1. Sr3CaMn2FeO10 [I4mm]: r2SCAN+U DOS(E_F) 0.12 per eV per atom